Computed values

We ran ωB97M-V//PBE0-D3(BJ) on the gas-phase reaction SnH2Cl2 → SnHCl2 + H and found that its DH_298 (bond dissociation enthalpy) is 300.6 kJ mol⁻¹, its Gibbs free energy of reaction at 298 K and 1 bar is 264 kJ mol⁻¹, its Gibbs free energy of reaction at 500 K and 1 bar is 238 kJ mol⁻¹ and its Gibbs free energy of reaction at 700 K and 1 bar is 213 kJ mol⁻¹.

We ran r²SCAN with HSE06 band edges on Cu at an interstitial site (Cu_i) in diamond (C) (each chemical potential set to the energy per atom of the pure element) (remark: a lower state may be missing; not checked against measurements) and found that its energy of defect formation with the Fermi level at the gap centre is 17.06 eV and its energetically most favorable charge state, Fermi level halfway between VBM and CBM is 1 e.

We ran harmonic transition-state theory on rev-vdW-DF2 on AlH(CH3)* → AlH* + CH3* on Al/Ni-terminated NiAl(110) (remark: this method missed its lab check on barriers) and found that its log10 kf(200 °C) in s⁻¹ is 1.5, its log10 kf(300 °C) in s⁻¹ is 3.3, its log10 kf(400 °C) in s⁻¹ is 4.5 and its base-10 logarithm of the per-site reverse rate constant in s⁻¹ at 300 °C and unit coverages is 11.3.

We ran r²SCAN+rVV10//rev-vdW-DF2 on the reaction H2* → 2 H* on Ru(0001) precovered with 2.5 (Cp) per nm² (1.59 nm² cell) (remark: the same calculation in rev-vdW-DF2 missed its lab check on clean surfaces' barriers; the clean surface's cell may differ in width; the top lies below the separated reactants or products) and found that its change in transition-state energy from the clean surface, with both energies relative to the gas is 0.03 eV.

We ran PBE0-D3(BJ)/SMD//B3LYP-D4 on aqueous Si-N bond scission in Si(OH)3-NH2 (a cluster representing silicon nitride) by HF in the presence of H3O⁺ (reactants plus 3 explicit H2O, preformed etchant complex conc. 1 M, associative mechanism) (remark: this method missed its lab check) and found that its complexation free energy at 25 °C (reactant complex minus separated reactants) is -26.5 kJ mol⁻¹, its G(TS1) − G(separated reactants) for Si–F bond formation with H transfer at 25 °C is -8.2 kJ mol⁻¹, its ΔGIM relative to the sum of the isolated reactants (adduct intermediate, T = 25 °C) is -55.0 kJ mol⁻¹, its free energy of the second transition state (Si–N bond breaking and hydrogen transfer) with respect to the isolated reactants at 25 °C is -27.3 kJ mol⁻¹ and its free energy of the product complex with respect to the isolated reactants at 25 °C is -104.0 kJ mol⁻¹.

We ran r²SCAN+rVV10 on a ferroelectric Pca2_1 HfO2(001) film sandwiched between B-terminated ZrB2(0001) electrodes under short-circuit conditions (single-domain film of 8 cation layers, sharp interfaces, ZrB2 (AlB2 structure) strained to the film lattice, P relative to cubic fluorite) (remark: not checked against measurements) and found that its out-of-plane electric field in the film (negative when opposite to the polarization) is 4.2 MV/cm.

We ran transition-state theory on optB88-vdW//r²SCAN+rVV10 on the reaction Hf(NMe2)4 → Hf(NMe2)3* + NMe2* (Hf(NMe2)4 = tetrakis(dimethylamido)hafnium) at a full inhibitor layer of aniline (bound by aniline → aniline*; 1.8 per nm²) on clean Pt(111) surface (1.67 nm² periodic slab, gas held at 10 Pa) (remark: not checked against measurements; an unconfirmed saddle; other bonds change too; the inhibitors move aside, over an unknown barrier; the product can fall back, so it assumes a further step that takes 1 s; with estimated vibrations) and found that its log10 of net reaction events per site per second at 150 °C, disregarding competing reactions is -12.7, its log10 of net reaction events per site per second at 250 °C, disregarding competing reactions is -11.7 and its log10 of net reaction events per site per second at 350 °C, disregarding competing reactions is -11.7.

When a surface Zn atom (bonded to 3 O, and to Br of the adsorbate; 1.5 Å below the adsorbate-free surface's top heavy atom; one of 2 alike) beside reacted HBr (split into Br (on Zn) and H (on O)) on bare amorphous InGaZnO4 (coverage 0.86 per nm²) is calculated with PBEsol ΔSCF on r²SCAN+rVV10 geometries (remark: its lab check passed, but had no case like this; one small patch, and a learned potential made the glass; its calibration, in a metal, may not carry over; other products may be lower), the Zn 2p3/2 XPS binding energy referred to the vacuum level of the surface before adsorption and calibrated to a single measured peak is 1027.34 eV.

When the aqueous oxidation of the Si-Si bond of SiF3-Si(SiH3)3 (a cluster model of silicon) by peracetic acid (3 further explicit waters, etchant at 1 mol/L, multistep oxidation) is calculated with B3LYP-D4/C-PCM (remark: this method missed its lab check), the G(top) − G(bottom) at 25 °C for the two points that set the ωB97M-V barrier is 30.6 kJ mol⁻¹.

When interstitial oxygen in an m-HfO2(010) stack contacted on both sides by Pt(111) electrodes (1.9 Å from the outermost electrode layer at interface 2, areal density 9.4×10¹³ cm⁻²) is calculated with DFT-r2SCAN (remark: one site in one model; not checked against measurements), the E_f(EF,electrode) relative to molecular O2 is -2.73 eV.

When gaseous SiEtCl2 (name: dichloro(ethyl)silicon) is calculated with ωB97X-D3(BJ), the Si partial atomic charge (Hirshfeld) is 0.29 e, the total Hirshfeld charge of the C₂H₅ ligand is -0.05 e, the partial charge per Cl atom (Hirshfeld) is -0.12 e, the Hirshfeld spin density on Si is 0.69, the Hirshfeld spin pop. on Et is 0.12 and the per-atom Cl Hirshfeld spin population is 0.10.

We ran PBE0-D3(BJ) on the gas-phase reaction YCl2(OH) → YCl2 + OH (remark: not checked against measurements) and found that its DH_298 (bond dissociation enthalpy) is 525.0 kJ mol⁻¹ and its ΔS(298 K, 1 bar) for the reaction is 143 J/(mol K).

When the reaction Mo(PhEt)2 → Mo(PhEt)* + PhEt* (Mo(PhEt)2 = bis(ethylbenzene)molybdenum) at a full inhibitor layer of bis(dimethylamino)dimethylsilane (bound by SiMe2(NMe2)2 → SiC4H12N* + C2H6N*; 1.1 per nm²) on clean (100) surface of TiN (1.78 nm² of surface per supercell) is calculated with optB88-vdW//r²SCAN+rVV10 (remark: not checked against measurements; from a constrained structure, not a true saddle), the Ea from the adsorbed state is 4.59 eV.

We ran r²SCAN-D4/SMD//B3LYP-D4 on aqueous-phase Ge–F scission of Ge(OH)3-F by the OH⁻ ion (3 additional explicit water molecules, 1 M etchant, associative mechanism) (remark: this method missed its lab check; the change with temperature is unreliable) and found that its decadic logarithm of the Eyring–Polanyi rate per bond in s⁻¹ at 80 °C with etchant at 1 mol dm⁻³ is 9.5.

We ran one-shot HSE06 on r²SCAN+rVV10 orbitals and geometries on a free-standing (001) slab of polar orthorhombic (Pca21) HfO2 with 6 cation layers (polar axis c, 1×2 cell, with 2 × (OH⁻ added on the positive face and H⁺ added on the negative face), doped with 1 N for O and 1 F for O per 52 Å² cell, dopants in the middle layers) (remark: not checked against measurements) and found that its solution energy (taking up HF and NH3 and giving off H2O) is 1.656 eV per N.

We ran DFT-r2SCAN on Ta at the bcc Mo Σ5 (210)[001] symmetric tilt GB (Γ = 1/0.89 atoms/nm²) (remark: only its sign was checked against measurements) and found that its Rice-Wang ΔW_sep per solute, most favorable free-surface site on either side of the fracture (< 0 embrittling) is 0.11 eV and its areal change in separation energy caused by the solute, for the most favorable site on either fracture surface is 0.02 J/m2.